Simulation summary

formula, space group, system, functional, remark, top optical phonon [cm-1]
NOBrF4, I4cm, at 3 GPa, HSE06+D3, without LO-TO splitting, 2470
ordered PtSe0.5S0.5, Fmmm, -, r2SCAN, without LO-TO splitting, 398
N3Ti4, Cmmm, -, PBEsol, without LO-TO splitting, 643
In2La3, Immm, -2.4% biaxial strain in the (010) plane, HSE06, without LO-TO splitting, 152
ordered Ba0.5Ca0.5As, P-6m2, -2% uniaxial strain along [1-100], PBEsol, without LO-TO splitting, 223
BiO6SbSr, P312, +1.5% uniaxial strain along [11-20], r2SCAN, without LO-TO splitting, 640
Mg2Mn2Ti, I4/mmm, -, r2SCAN, doubtful; without LO-TO splitting, 270
AlNNb2, P63/mmc, -, PET-OMat-S (machine-learned potential), without LO-TO splitting, 608